* atomic H adsorbed as a layer on the Sc-terminated (010) face of ScSi, axes c < a < b, 10.3 H atoms/nm²: r2SCAN+rVV10 on rescaled rev-vdW-DF2 geometries (remark: the same calculation in rev-vdW-DF2 missed its lab check on pure metals) mean adsorption energy of H per atom, gas-phase ½ H2 reference, negative if exothermic -0.16 eV